{"formula": "LaHTe", "sg": "P-6m2", "xc": "HSE06", "calculated minimum direct energy gap [eV]": 2.89, "calculated band gap including spin-orbit coupling [eV]": 2.33, "calculated lowest direct energy gap with spin–orbit effects [eV]": 2.68}